First-principles data

## the asymmetric 27.8° grain boundary (2 -8 7)/(-10 4 1) (Σ13) in fluorite AuAl2
PBEsol + Landauer transport results
remark: the same calculation in r2SCAN missed its lab check on pure metals' clean boundaries; may depend on the cell's size; may not be converged
specific resistance: 0.973 fΩ m²
mean electron reflection probability (incident from the (2 -8 7) grain): 41.0 %
mean electron reflection probability (incident from the (-10 4 1) grain): 42.7 %
Landauer conductance per area: 0.4305 ×10¹⁵ S/m²

## monoclinic HfO2(010) between TiN(001) electrodes with 7.5 more O per nm², O atom (bonded to 4 Hf at 2.06 to 2.38 Å; 4.5 Å into the monoclinic HfO2(010) from the electrode's outer plane) in a stack
PBEsol ΔSCF on r2SCAN geometries results
remark: atoms' shifts narrowly missed their lab check; one small model of the interface; the shift's zero is unsure by a few tenths of an eV
core-level O 1s binding-energy shift (relative to the mean line 3 to 5.5 Å from the metal in the monoclinic HfO2(010)): 0.24 eV
initial-state part of the O 1s shift (relative to the mean line 3 to 5.5 Å from the metal in the monoclinic HfO2(010)): 0.21 eV
final-state (screening) part of the O 1s shift (relative to the mean line 3 to 5.5 Å from the metal in the monoclinic HfO2(010)): 0.03 eV

## fluorinated monoclinic HfO2(-111), with 18.3 F per nm², reaction Hf* + 4 F* + 2 Ga(NMe2)3(g) → Hf vacancy + HfF2(NMe2)2(g) + 2 GaF(NMe2)2(g) at a top Hf atom (originally bonded to already come out onto the surface, 6.3 Å from its site, and has 6 F), in a rebuilt form of the surface, 1.31 nm² cell
ωB97M-V//r2SCAN+rVV10 results
remark: r2SCAN+rVV10 missed its lab check on which materials etch; the surface has many rebuilt forms, and lower ones may exist; the surface is metastable, as it has a lower form
overall reaction energy per atom removed: 3.80 eV

## the gas-phase dissociative ionization e⁻ + ZrCl4(PH3) → ZrCl3(PH3) + Cl⁺ + 2 e⁻
r2SCAN-D4//ωB97X-D3(BJ) results
remark: not checked against measurements
thermochemical threshold energy at 0 K: 17.74 eV

## pristine Cu(111), F atom (bonded to C; one of 3 alike) of intact adsorbed CF3, 1.14 nm⁻² coverage
PBEsol ΔSCF on r2SCAN+rVV10 geometries results
remark: its lab check passed, but had no case like this
core-level F 1s binding energy (from the Fermi level, calibrated to one measured line): 685.88 eV

## trigonal yttrium oxide fluoride, Si at the Y position, μi = μi(pure element) for every species
r2SCAN with HSE06 band edges results
remark: not checked against measurements
formation energy with Fermi level in mid gap: 3.71 eV
most stable charge with Fermi level in mid gap: 1 e

## reaction As(SiH3)(g) → As(g) + SiH3(g)
B2GP-PLYP-D3(BJ)//ωB97X-D3(BJ) results
remark: not checked against measurements
bond dissociation energy at 0 K: 2.41 eV

## the aqueous cleavage of the Si-N bond of Si(NH2)3-NHSiH3 (a cluster model of silicon nitride) by water (helped by H2SO4), 3 further explicit waters, etchant at 1 mol/L, its parts already together, associative path
ωB97M-V/SMD//B3LYP-D4 results
remark: this method missed its lab check; in ωB97M-V/SMD it lies below a neighboring minimum, so is no barrier from that side
Gibbs energy of the second transition state relative to the separated reactants (H transfer, 25 °C): -67.2 kJ/mol
Gibbs energy of the fifth transition state relative to the separated reactants (H transfer, 25 °C): -109.9 kJ/mol

## bare anatase TiO2(101), etch step PF3(g) → F (on 1 Ti) + PF2 (on 1 O and 1 Ti) (PF3 breaking its P-F bond), 1.16 nm² cell
HSE06-D3(BJ)//r2SCAN+rVV10 results
remark: not checked against measurements
adsorption energy before reaction (negative if bound): -0.51 eV
reaction energy (from the separated reactants to the product): -1.16 eV

## borosilicate glass with four B to 15 Si (modelled as Si30B8O72), reaction B-O + NH3 → B-NH2 + H-O of one molecule with one B-O bond, at one 1.36 Å bond picked as typical, with the attacked B bonded to 3 O, and the leaving O to 1 B and 1 Si at an angle of 145° to the bond
r2SCAN on r2SCAN+rVV10 geometries results
remark: not checked against measurements; the glass is a bond-switching model; other bonds change too
energy of the molecule beside the bond before it reacts (relative to the free gas and the empty glass): -0.81 eV

## the reaction SiH3F* → SiH2F* + H* on Si/Ti-terminated Ti5Si3(0001)
harmonic transition-state theory on optB88-vdW//rev-vdW-DF2 results
remark: the same calculation in rev-vdW-DF2 missed its lab check on barriers; the program warned about an electronic state; the saddle has no imaginary mode on a rigid slab; the barrier may be too low, as DFT didn't follow the whole path; it probably has a faster way to split; the saddle is mainly another motion than the bond's breaking
log10 of the forward rate constant in s⁻¹ (200 °C): 7.8
log10 of the forward rate constant in s⁻¹ (300 °C): 8.7
log10 of the forward rate constant in s⁻¹ (400 °C): 9.3
log10 of the backward rate constant in s⁻¹ (300 °C, per site at unit coverages): 0.3

## one Xe atom on free-standing graphene with a six-atom hole (one ring) whose 6 rim atoms are replaced by O
HSE06-D3(BJ) on r2SCAN+rVV10 geometries results
remark: r2SCAN+rVV10 missed its lab check on the few such cases measured; partly strain, at r2SCAN+rVV10's lattice constant
energy relative to the free gas (at the transition state for passing through): 1.35 eV
barrier to pass through the sheet from its physisorption well: 1.55 eV

## bare Mo(110) surface, reaction Mo(cht)(CO)3 → Mo(cht)(CO)2* + CO* (Mo(cht)(CO)3 = tricarbonyl(cycloheptatriene)molybdenum) at a full inhibitor layer of (dimethylamino)trimethylsilane (bound by SiMe3(NMe2) → SiC5H14N* + ½ H2; 2.0 per nm²), less one molecule per cell,, 1.54 nm² periodic slab, gas held at 10 Pa
transition-state theory on optB88-vdW//r2SCAN+rVV10 results
remark: not checked against measurements; from a constrained structure, not a true saddle; the product can fall back, so it assumes a further step that takes 1 s; with estimated vibrations
log10 of the net rate per site in s⁻¹, ignoring competing reactions (150 °C): 2.1
log10 of the net rate per site in s⁻¹, ignoring competing reactions (250 °C): 1.8
log10 of the net rate per site in s⁻¹, ignoring competing reactions (350 °C): 1.6

## PtSe2 on SnS2 (antiparallel heterobilayer, AbC AcB stacking), stacking sequence read from the bottom up, capital letters denote anions, lattice-matched by strain
rev-vdW-DF2 results
remark: not checked against measurements; sensitive to the choice of valence shells
interlayer spacing between the facing atomic planes: 2.931 Å

## B3 aluminum monophosphide, H at the P position, q = +2, H relaxed off-site, no electron–phonon scattering, defect density 1e20 cm⁻³
HSE06 (partly with r2SCAN force constants) + T-matrix and Boltzmann transport results
remark: the same calculation in r2SCAN missed its lab check on dopants that give free carriers; the defect's scattering is probably a little low
lattice thermal conductivity at 200 K: 54.2 W/(m K)
lattice thermal conductivity at 400 K: 32.4 W/(m K)
lattice thermal conductivity at 600 K: 24.1 W/(m K)

## gas-phase reaction Ge(OH)3 → Ge(OH)2 + OH
a collision-limit estimate on ωB97M(2)//PBE0-D3(BJ) results
remark: not checked against measurements
log10 of an upper bound on the high-pressure rate constant in s⁻¹ (200 °C): -5.3
log10 of an upper bound on the high-pressure rate constant in s⁻¹ (300 °C): -1.5
log10 of an upper bound on the high-pressure rate constant in s⁻¹ (400 °C): 1.2

## wurtzite AlN [P63mc], vacancy of Al next to a vacancy of N, charge 0, atom: Al with 3 N at 1.80 to 1.82 Å, 2.3 Å from the defect
r2SCAN ΔSCF results
remark: such values missed their lab check, which had only other elements; less sure, as charge may have moved towards the hole
core-level Al 2p binding-energy shift (relative to the perfect crystal): 1.01 eV
final-state (screening) part of the Al 2p shift (relative to the perfect crystal): -0.08 eV

## Li4Sr3Sb4 [Immm, No. 71], crystal structure from r²SCAN, cell edges a, b, c in order of increasing length
DFT-HSE06 results
remark: without dispersion, so weakly bound layers or chains may lie too far apart; its Fermi surface is small, so slight doping could change this greatly
product ρλ of resistivity and mean free path (constant mean free path, along a): 449 ×10⁻¹⁶ Ω m²
product ρλ of resistivity and mean free path (constant mean free path, along b): 187 ×10⁻¹⁶ Ω m²
product ρλ of resistivity and mean free path (constant mean free path, along c): 1680 ×10⁻¹⁶ Ω m²
product ρλ of resistivity and mean free path (constant mean free path, from the conductivity's mean over directions): 368 ×10⁻¹⁶ Ω m²

## amorphous ternary oxide containing indium and zinc in a mole ratio of 1 to 1, O atom (bonded to 1 In and 3 Zn; 2.68 Å from the defect) at an O vacancy holding two H (charge 0; as two H on metals; the missing O was bonded to 3 In and 1 Zn; nearest metals Zn at 1.9 Å, In at 2.1 Å, In at 2.2 Å, In at 2.7 Å and Zn at 3.2 Å)
DFT-r2SCAN results
remark: not checked against measurements; a learned potential made the glass; with the core hole its sign may differ
initial-state O 1s binding-energy shift (relative to its element's mean in the defect-free film): -0.19 eV
initial-state O 1s binding-energy shift (relative to the same atom without the defect): 0.02 eV

## α-cristobalite SiO2(101) with a single-silanol density of 4.9 nm⁻², reaction O-H* + SiMeCl3 → O-SiMeCl2* + HCl (first ligand exchange), A_cell = 1.63 nm²
r2SCAN+rVV10 results
change in the cell's outward dipole (after the step, with any gaseous product gone, from the surface before the step): 0.11 e Å

## bcc wolfram, F_i migration, path: the lowest for long-range travel
RPBE results
remark: the same calculation in PBEsol missed its lab check
lowest principal value of the saddle's elastic dipole less the ground state's orientation average (positive if it expands the crystal): -6.1 eV
middle principal value of the saddle's elastic dipole less the ground state's orientation average (positive if it expands the crystal): 2.5 eV
highest principal value of the saddle's elastic dipole less the ground state's orientation average (positive if it expands the crystal): 5.1 eV

## dissociative electron attachment to gas-phase WF4Cl yielding Cl⁻ and WF4
PBE0-D3(BJ)//ωB97X-D3(BJ) results
remark: not checked against measurements
thermochemical threshold energy at 0 K: -0.13 eV

## Si-terminated fluorite CoSi2(111) with an ordered adlayer of one H atom per primitive surface cell, termination with the outermost layer 0.77 Å above the (Co) layer beneath it, primitive surface unit cell
LAK + Boltzmann transport results
remark: the same calculation in r2SCAN missed its lab check on pure metals; the layer's order was imposed; the layer has no moiré or disorder to scatter from
diffuseness 1 - p of electron scattering (share of drift momentum lost, 0 if specular): 0.291
added resistivity times thickness per surface of a thick film: 5.54 μΩ cm nm

## cubic diindium trioxide, Ge at the In position, lattice site of multiplicity 8 and Wyckoff letter a, bonded to 6 O, bond lengths averaging 2.18 Å
DFT-HSE06 results
remark: a further charge may be stable; this method missed its lab check
highest stable charge: 1 e
lowest stable charge: 0.00 e